Simulation summary

ordered Ge0.75Si0.25 (C2/m, #12), (100)-plane biaxial strain: -0.8% | PBEsol | calculated band gap: 0.19 eV
TiSnS4 (P2/m, #10) | PBE+D3(BJ) | formation energy: -0.91 eV per atom
CdHgSSe (R3m) | PBE | volume: 28.3 Å³ per atom
SnZnO2 (P4mm), at 6 GPa | r2SCAN+rVV10 | change in volume: -14.34 %
TiMnS4 (P21/c, #14) | WC | density of states within about 0.4 eV of the Fermi level: 0.733 states/eV per atom | spin polarisation near the Fermi level: -20.39 % | largest spin moment on one atom: 1.737 μB
WMoSe2Te2 (P-6m2, #187) | r2SCAN+rVV10 | hole mass (harmonic mean over directions): 0.637 m_e
6H-zinc(II) sulfide (P63mc, #186), (0001)-plane biaxial strain: -4.5% | Stillinger-Weber (force field) | energy relative to the unstrained cell: 49.50 meV/atom | mean in-plane stress, positive in tension: -11.81 GPa
Ba2LaTaO6 (C2/m) | r2SCAN+rVV10 (remark: doubtful: it includes the strain energy of another functional's geometry) | formation energy: -3.48 eV per atom
MgZnAl4Se8 (F-43m, #216) | HSE06@PBE | calculated band gap: 2.51 eV
WMoS2Se2 (Pm, #6), uniaxial strain ε = +1.5% along [100] | PBE+D3(BJ) | lowest optical phonon at the zone centre (negative if imaginary): 120.2 cm⁻¹ | mean electronic relative permittivity: 13.39 | long-wavelength refractive index (mean over directions): 3.659
CaCu2Ge2 (I4/mmm, #139) | PBEsol | resistivity times mean free path, ρλ (along c): 9.351 10⁻¹⁶ Ω m²
TiV3O8 (P2/m, #10), (001)-plane biaxial strain: -2.25% | CHGNet 0.3.0 (machine-learned potential) | volume: 10.3 Å³ per atom
Al4NPAs2 (R3m) | MACE-MPA-0 (machine-learned potential) | shear modulus (Hill average): 27.06 GPa | Young's modulus (Hill average): 73.43 GPa | elastic constant C11: 105.1 GPa | elastic constant C12: 68.65 GPa | elastic constant C13: 61.58 GPa | elastic constant C33: 199.1 GPa
GeSi5C6 (P3m1, #156), using the SnSi5C6 cell parameters | GFN1-xTB (tight binding) | calculated smallest direct gap: 3.087 eV
Sn3MoSe8 (Pmm2, #25) | LAK (remark: doubtful) | density of states within about 0.4 eV of the Fermi level: 0.274 states/eV per atom
C14 NbMn2, uniaxial strain ε = -1% along [11-20] | PBE | density of states within about 0.4 eV of the Fermi level: 1.463 states/eV per atom | spin polarisation near the Fermi level: 0.46 % | largest spin moment on one atom: 0.555 μB | energy relative to the unstrained cell: 0.827 meV/atom | uniaxial stress, positive in tension: -1.998 GPa
BaSrRu2O6 (Imm2) | MACE-MPA-0 (machine-learned potential) (remark: without LO-TO splitting) | highest zone-center phonon: 568 cm⁻¹
Ti2NbN3 (Immm, #71) | PBE | volume: 10.0 Å³ per atom
Cu2ScGaO4 (P-3m1, #164) | GW (G₀W₀@PBE) | calculated smallest direct gap: 2.588 eV
InGaAl2NAs3 (Amm2, #38) | MACE-MPA-0 (machine-learned potential) | volume: 21.3 Å³ per atom
SbP4TaO10 (Pc), -0.5% biaxial strain in the (010) plane | PBE | volume: 15.3 Å³ per atom
Cs2Pb2Cl3IBr2 (Pmm2, #25), (001)-plane biaxial strain: +2% | PBEsol | volume: 40.6 Å³ per atom
rock salt zirconium mononitride, uniaxial strain ε = -1.6% along [001] | PBE | density: 7.283 g/cm³ | mean distance to the nearest neighbour: 2.260 Å | shortest distance from N to its first shell of neighbours: 2.260 Å | longest distance from N to its first shell of neighbours: 2.304 Å | mean transverse strain: 0.299 %; vs measured: unstrained ZrN (NaCl type, Fm-3m): density = 7.349 g/cm³ (X-ray density)
ZrSiC2 (P3m1, #156) | PBE | volume: 13.5 Å³ per atom